Within DFT-LDA, HgYCsSe3 in Cmcm (ε_biax = +1% in the (001) plane) is found to have an average electron effective mass of 0.20 m₀.
CdZn4Se5 in I-4m2 was studied in DFT (PBE), where its ΔE_f equals -0.7 eV atom⁻¹.
Mg3As2 in Pn-3m (ε_biax = +0.8% in the (001) plane) was studied in DFT-LDA, where its E_strained − E_unstrained equals 0.969 meV per atom and its avg. in-plane stress (+ = tension) equals 0.858 GPa.
Within DFT-LDA, Fe2ScY4Mg in R-3m (at the lattice parameters of MgY4ScOs2) is found to have a magnetization M of 0.2 μB per atom.
ordered InSe0.75S0.25 in P-3m1 (P-3m1 ordering, 17% unlike pairs) was studied in PBE+D3(BJ), where its energy relative to the P3m1 ordering equals 0.055 meV per atom and its directionally averaged hole effective mass (harmonic mean) equals 0.145 m₀.
Within DFT (PBEsol), In2GeSiO7 in Cm (remark: doubtful) is found to have a directionally averaged hole effective mass (harmonic mean) of 2.316 m₀.
ordered Hf0.25Ti0.75O2 in Cmmm was studied in DFT (PBEsol) (remark: doubtful), where its average electron effective mass equals 1.00 m₀.
Within PET-OMat-S (machine-learned potential), ordered Ga0.25Al0.75Sb0.5As0.5 in Pm (under uniaxial strain of +2% in the [010] direction) (remark: without LO-TO splitting) is found to have a maximum zone-center phonon frequency (no LO-TO splitting) of 338 cm-1.
ordered Ga0.75Al0.25P0.75As0.25 in Amm2 (under uniaxial strain of -2.4% in the [100] direction) was studied in DFT (PBE), where its cell volume per atom equals 21 Å³ per atom.
Within DFT (PBE), SnSiO4 in Cmmm (+5.4% shear strain between [100] and [001]) is found to have a lowest optical-branch frequency at the BZ center (negative for an imaginary mode) of 138.2 cm-1.
α-Si3N4 (ε_biax = -2.4% in the (0001) plane) was studied in DFT (PBEsol), where its strain perpendicular to the (0001) plane equals 1.508 %.
LiNaClBr in R3m (-1.5% biaxial strain in the (0001) plane) was studied in DFT (PBE), where its strain perpendicular to the (0001) plane equals 0.935 %.
Within HSE06@PBE, Li6NBr3 in I4/m (relaxed from I4/m) is found to have a computed E_gap of 3.4 eV.
Within rigid-ion Morse (force field), TiSc2SrO6 in P4/mmm (remark: without LO-TO splitting) is found to have a maximum zone-center phonon frequency (no LO-TO splitting) of 925 cm-1.
PtWTe4 in Cm was studied in DFT-LDA, where its cell volume per atom equals 25 Å³ per atom.
Within PBE+D3(BJ), ordered WVS1.5Se2.5 in Pm (at the lattice parameters of W2Mo2S3Se5) (remark: doubtful) is found to have a density of electronic states g(E) within roughly 0.4 eV on either side of the Fermi level of 0.496 states/eV per atom.